Q: What does r2SCAN+rVV10 give for a free-standing (111) film of 5 cation layers cut from polar orthorhombic (Pca21) ZrO2 (polar axis c, at +3% biaxial strain, bare) (remark: not checked against measurements)?
A: The mean bond length of O bound to 2 cations (at the polarization's positive face) is 2.03 Å, the mean Bader charge of O bound to 2 cations (at the polarization's positive face) is -1.28 e, the mean bond length of O bound to 3 cations (at the polarization's positive face) is 2.17 Å, the mean Bader charge of O bound to 3 cations (at the polarization's positive face) is -1.34 e, the mean bond length of O bound to 4 cations (at the polarization's positive face) is 2.23 Å and the mean Bader charge of O bound to 4 cations (at the polarization's positive face) is -1.35 e.

Task: estimate the r2SCAN+rVV10 result for a free-standing (111) film of 4 cation layers cut from polar orthorhombic (Pca21) Hf0.5Zr0.5O2 (polar axis c, Hf and Zr in alternate planes, with 1 × (OH⁻ added on the positive face and H⁺ added on the negative face) per 45 Å² cell) (remark: not checked against measurements).
Answer: mean bond length of O bound to 2 cations (at the polarization's positive face) 2.02 Å, mean Bader charge of O bound to 2 cations (at the polarization's positive face) -1.28 e, mean bond length of O bound to 3 cations (at the polarization's positive face) 2.18 Å, mean Bader charge of O bound to 3 cations (at the polarization's positive face) -1.33 e, mean bond length of O bound to 4 cations (at the polarization's positive face) 2.19 Å and mean Bader charge of O bound to 4 cations (at the polarization's positive face) -1.35 e